Within HSE06, a nearest-neighbor Si_B–Va_B pair in zinc-blende BN (charge -1, spin 1/2, about Cs symmetry, nucleus: N with 4 B at 1.56 to 1.58 Å, 2.43 Å from the atom with the most spin, mean of 2 alike) is found to have a smallest-magnitude principal value of the ¹⁴N hyperfine tensor of 5.92 MHz, a ¹⁴N principal hyperfine coupling constant (middle by magnitude) of 6.00 MHz, a principal ¹⁴N hyperfine coupling constant of largest magnitude of 14.1 MHz and a core polarisation term of the ¹⁴N isotropic HFCC of -2.44 MHz. A nearest-neighbor Ca_Al–Va_N pair in 2H-AlN (charge -1, spin 1/2, about C1 symmetry, nucleus: N with 4 Al at 1.88 Å, 1.88 Å from the atom with the most spin) was studied in HSE06, where its smallest-magnitude principal value of the ¹⁴N hyperfine tensor equals 14.4 MHz, its ¹⁴N principal hyperfine coupling constant (middle by magnitude) equals 14.7 MHz, its principal ¹⁴N hyperfine coupling constant of largest magnitude equals 19.6 MHz and its core polarisation term of the ¹⁴N isotropic HFCC equals -1.29 MHz. Within HSE06, a nearest-neighbor Mn_Ga–H_i pair in wurtzite GaN (charge +1, spin 2, about Cs symmetry, nucleus: N with 4 Ga at 1.98 to 2.02 Å and 1 Mn at 2.43 Å, 2.43 Å from the atom with the most spin) is found to have a smallest-magnitude principal value of the ¹⁴N hyperfine tensor of 5.42 MHz, a ¹⁴N principal hyperfine coupling constant (middle by magnitude) of 5.81 MHz, a principal ¹⁴N hyperfine coupling constant of largest magnitude of 8.28 MHz and a core polarisation term of the ¹⁴N isotropic HFCC of -0.70 MHz.